DFT results

Mo(N(CH3)2)2 adsorbed on Mo(111); rev-vdW-DF2; shortest Mo-Mo bond length at the adsorbate/surface interface: 2.55 Å; minimum adsorbate–surface N–Mo distance: 2.16 Å; d_Mo–N of the adsorbed species: 2.19 Å; longest C–N bond in the adsorbed species: 1.48 Å
initially bare TiN(111), ending in Ti, after replacing 6.5 N per nm² by 3 Cl each, 0.93 nm² cell; r2SCAN+rVV10 (remark: a rebuilt layer, which a real surface needn't reach; r2SCAN+rVV10's magnetism here may be an artefact; the slab may be too thin); mean Bader charge per added chlorine atom bonded to 3 Ti: -0.73 e; mean Cl-Ti bond length for added Cl bonded to 3 Ti: 2.471 Å
an extra Mo atom in amorphous SiOₓ with x = 1.5, charge +2, Fermi level at mid-gap, mean over cells' lowest sites; DD-PBE0 on r2SCAN geometries (remark: not checked against measurements; the glass is a bond-switching model; the glass settled further in some cells; this method may prefer other sites); E_sol (ref. free Mo atom): 0.88 eV
a-InGaZnO (In:Ga:Zn = 4:2:3), O atom (bonded to 1 In, 2 Ga and 1 Zn; 2.95 Å from the defect) at interstitial H (charge -1; as a hydroxyl; nearest metals Ga at 2.4 Å, Zn at 2.6 Å, Zn at 2.8 Å, In at 2.9 Å and Ga at 3.0 Å); LAK on r2SCAN geometries (remark: such values missed their lab check; a learned potential made the glass; metals trap two of the electrons, and in HSE06 such forms are almost never as stable as charge +1; the sign means little, as η is near 1); ¹⁷O quadrupolar coupling constant C_Q: 2.83 MHz